First-principles data

Within r²SCAN on rescaled PBEsol geometries, a freestanding 0.74-nm-thick (112̄0)-oriented thin film of Co (No. 194) (6-atomic-layer-thick film) (remark: this method missed its lab check on elements' work functions) is found to have a Φ of 4.45 eV.

A free-standing 0.66 nm thick (112) film of NbP (I41md) (6 atomic layers, unlike faces with the top one Nb-terminated) was studied in r2SCAN (remark: this method missed its lab check on elements' work functions; magnetic here, unlike the bulk, perhaps spuriously), where its average work function of the top and bottom surfaces equals 4.18 eV.

Within r²SCAN+rVV10, a full inhibitor layer of 1,2,4-triazole (bound by triazole → C2H3N3*) on clean Ru(0001) surface (1.57 nm² surface unit cell, packing density 3.8 molecules/nm²) is found to have a work function (WF) of 3.03 eV.

pseudomorphic zinc on ruthenium (0001) (3-monolayer film) was studied in r²SCAN+rVV10, where its surface work function equals 4.48 eV, its shortest interfacial bond length to substrate Ru equals 2.66 Å, its Bader charge per atom in the first layer equals 0.11 e and its surface-layer spin moment per atom, magnitude, from Hirshfeld analysis equals 0.00 μ_B.

Within r²SCAN+rVV10, initially bare RuO₂(110), after replacing 7.7 O per nm² by 2 Cl each (surface unit cell of 1.18 nm²) (remark: a rebuilt layer, which a real surface needn't reach; its electronic state is in doubt) is found to have a surface work function of 6.93 eV and a work function change relative to the unmodified surface of 1.26 eV.

A freestanding 1.73-nm-thick (100)-oriented thin film of Ir (No. 225) (9-atomic-layer-thick film) was studied in RPBE on rescaled r²SCAN geometries (remark: this method missed its lab check on elements' work functions), where its Φ equals 5.41 eV.

Within RPBE on rescaled r²SCAN geometries, a freestanding 0.68-nm-thick (110)-oriented thin film of WSi₂ (No. 139) (3 atomic planes, ordered array of 5.6 F adatoms per nm² on the upper surface) (remark: this method missed its lab check on elements' work functions) is found to have an average work function of the top and bottom surfaces of 5.12 eV.

Within r²SCAN+rVV10, a full inhibitor layer of (diethylamino)trimethylsilane (bound by SiMe3(NEt2) → SiC7H18N* + ½ H2) on clean TiN(100) (1.78 nm² surface unit cell, packing density 1.7 molecules/nm²) (remark: this layer may not form) is found to have a work function (WF) of 2.76 eV.

Within RPBE on rescaled r²SCAN geometries, a freestanding [100]-oriented nanowire, 1.27 nm in diameter, of Al (No. 225) (32 atoms in one repeat length) (remark: this method missed its lab check on elements' work functions) is found to have a Φ of 4.16 eV.

Within RPBE on rescaled r²SCAN geometries, a freestanding [111]-oriented nanowire, 0.57 nm in diameter, of Nb (No. 229) (4 atoms in one repeat length) (remark: this method missed its lab check on elements' work functions) is found to have a Φ of 3.62 eV.

Within rev-vdW-DF2, CN* on Mo(111) (1.2 nm² surface supercell) is found to have an eΦ at an adsorbate coverage of 0.8 per nm² of 4.31 eV, a mean Bader charge per adsorbate at 0.8 per nm² of -1.61 e, an eΦ at an adsorbate coverage of 3.3 per nm² of 4.42 eV, a mean Bader charge per adsorbate at 3.3 per nm² of -1.66 e, an eΦ at an adsorbate coverage of 5.8 per nm² of 4.59 eV and a mean Bader charge per adsorbate at 5.8 per nm² of -1.58 e.

Within rev-vdW-DF2, an adlayer of dmap on Si-terminated NiSi2(111) (1.54 nm² cell, dmap: 1-dimethylamino-2-propoxide) is found to have an eΦ at an adsorbate coverage of 0.7 per nm² of 3.82 eV, a mean Bader charge per adsorbate at 0.7 per nm² of -0.78 e, an eΦ at an adsorbate coverage of 1.3 per nm² of 3.22 eV, a mean Bader charge per adsorbate at 1.3 per nm² of -0.80 e, an eΦ at an adsorbate coverage of 2.0 per nm² of 2.83 eV and a mean Bader charge per adsorbate at 2.0 per nm² of -0.81 e.

an adlayer of CH on Si-terminated IrSi(011) (axes b < a < c) (1.57 nm² cell) was studied in rev-vdW-DF2 (remark: the surface itself rearranges), where its eΦ at an adsorbate coverage of 7.6 per nm² equals 4.26 eV, its mean Bader charge per adsorbate at 7.6 per nm² equals -1.05 e, its eΦ at an adsorbate coverage of 10.2 per nm² equals 4.25 eV, its mean Bader charge per adsorbate at 10.2 per nm² equals -1.14 e, its eΦ at an adsorbate coverage of 10.8 per nm² equals 4.22 eV and its mean Bader charge per adsorbate at 10.8 per nm² equals -1.15 e.

Within RPBE on rescaled r²SCAN geometries, a freestanding 0.44-nm-thick (100)-oriented thin film of Ru₂Si (No. 62) (10-atomic-layer slab, Ru-terminated on both sides, unrelaxed spacing of 0.18 Å to the subsurface Si layer) (remark: this method missed its lab check on elements' work functions) is found to have a Φ of 4.36 eV.

Within rev-vdW-DF2, an adlayer of OH on Co/Si-terminated CoSi2(110) (1.21 nm² cell) (remark: the surface itself rearranges) is found to have an eΦ at an adsorbate coverage of 9.9 per nm² of 3.99 eV, a mean Bader charge per adsorbate at 9.9 per nm² of -0.77 e, an eΦ at an adsorbate coverage of 11.5 per nm² of 4.22 eV and a mean Bader charge per adsorbate at 11.5 per nm² of -0.78 e.

Within rev-vdW-DF2, CHC adsorbed on Al-terminated θ-CuAl₂(001) (1.46 nm² surface supercell) (remark: the surface itself rearranges; the thin slab's top layer has slid) is found to have an eΦ at an adsorbate coverage of 5.5 per nm² of 3.76 eV and a mean Bader charge per adsorbate at 5.5 per nm² of -2.86 e.